DFT results

Calculations on cubic AuMg₂₃Y₆ (Fm3̄m) with r²SCAN yield a reflectance (450 nm) of 69 %, a reflectance (550 nm) of 68 %, a reflectance (633 nm) of 69 % and a reflectance (650 nm) of 67 %. With r²SCAN, we obtain for hexagonal NiPb₂Zr₆ (P6̄2m) a reflectance (450 nm) of 44 %, a reflectance (550 nm) of 49 %, a reflectance (633 nm) of 49 % and a reflectance (650 nm) of 50 %. Calculations on SrCu2In3 (Cmcm) with r²SCAN yield a reflectance (450 nm) of 64 %, a reflectance (550 nm) of 63 %, a reflectance (633 nm) of 61 % and a reflectance (650 nm) of 61 %. Calculations on tetragonal B₂FeV₂ (P4/mbm) with r²SCAN yield a reflectance (450 nm) of 52 %, a reflectance (550 nm) of 52 %, a reflectance (633 nm) of 55 % and a reflectance (650 nm) of 56 %. With r²SCAN, we obtain for rhombohedral BaNiSn₂ (R3̄m) a reflectance (450 nm) of 42 %, a reflectance (550 nm) of 36 %, a reflectance (633 nm) of 35 % and a reflectance (650 nm) of 36 %. Calculations on Ac4Rh3 (C2/m) with r²SCAN yield a reflectance (450 nm) of 50 %, a reflectance (550 nm) of 49 %, a reflectance (633 nm) of 48 % and a reflectance (650 nm) of 48 %. Calculations on hexagonal BGe₂Zr₆ (P6̄2m) with r²SCAN yield a reflectance (450 nm) of 36 %, a reflectance (550 nm) of 53 %, a reflectance (633 nm) of 60 % and a reflectance (650 nm) of 60 %. Calculations on orthorhombic CuMgY₂ (Cmcm) with r²SCAN yield a reflectance (450 nm) of 54 %, a reflectance (550 nm) of 51 %, a reflectance (633 nm) of 53 % and a reflectance (650 nm) of 54 %. With r²SCAN, we obtain for BaAu4In4 (P42/nmc) a reflectance (450 nm) of 63 %, a reflectance (550 nm) of 66 %, a reflectance (633 nm) of 65 % and a reflectance (650 nm) of 65 %. Calculations on hexagonal GaHfRu (P6̄2m) with r²SCAN yield a reflectance (450 nm) of 50 %, a reflectance (550 nm) of 43 %, a reflectance (633 nm) of 43 % and a reflectance (650 nm) of 44 %. Calculations on orthorhombic AuMg₆Pd₅ (Cmmm) with r²SCAN yield a reflectance (450 nm) of 52 %, a reflectance (550 nm) of 64 %, a reflectance (633 nm) of 76 % and a reflectance (650 nm) of 78 %. With r²SCAN, we obtain for rhombohedral Al₂Au₅Zn₅ (R3̄m) a reflectance (450 nm) of 74 %, a reflectance (550 nm) of 74 %, a reflectance (633 nm) of 74 % and a reflectance (650 nm) of 74 %.